Calculated properties

When a neutral Si interstitial in Y2Ru3RhSi4 [P-4m2] (30-atom cell, from the pure elements) is calculated with DFT-r2SCAN, the defect formation energy is 2.8 eV.
When neutral V_{Br} (site 2 of 2) in SnCdNa2Br6 [#146] (30-atom simulation cell, with respect to the elemental phases) is calculated with DFT-r2SCAN, the defect formation energy is 3.2 eV.